Q: What does HSE06@PBE give for beta-Si3N4 (P63/m)?
A: The calculated E_gap is 5.86 eV.
As measured, Si3N4 (amorphous) has a band gap of 5.0 eV (stoichiometric).

Q: What does GGA-PBEsol give for zincblende Si0.5Sn0.5?
A: The a is 5.996 Å.

Q: What does PET-OMat-S (machine-learned potential) give for the (110) surface plane of Ni-Cu compound NiCu (C2/m, monoclinic) (thickness t = 4.8 Å)?
A: The surface formation energy is 2.23 J/m^2.

Q: What does SCAN give for an isolated sheet of GeBi2Te4 (R-3m, rhombohedral) (layer count 2)?
A: The CBM depth below vacuum is 4.26 eV.

Task: estimate the revPBE result for the (11-20) surface plane of NaCrSe2 (sodium chromium selenide) (R-3m, rhombohedral) (thickness t = 7.6 Å) (remark: doubtful: it includes the strain energy of another functional's geometry).
Answer: surface formation energy 0.50 J/m^2

Task: estimate the vdW-DF-cx result for a neutral N monovacancy (V_N) in cubic indium mononitride (supercell size: 32 atoms, chemical potential limit: N-rich) (remark: doubtful: it includes the strain energy of another functional's geometry).
Answer: defect formation energy 1.71 eV

Task: estimate the r²SCAN result for Hg replacing Ga (Hg_Ga) in AlGaB2N4 (P3m1, trigonal) (site fraction 1/4) (remark: doubtful).
Answer: net magnetic moment of the simulation cell (spin only) 1 μB and maximum spin magnetic moment on a single atom 0.121 μB

Q: What does AM05 give for Al4GeO8 (001) (C2/m, monoclinic) (thickness t = 22.8 Å)?
A: The CBM depth below vacuum is 4.81 eV.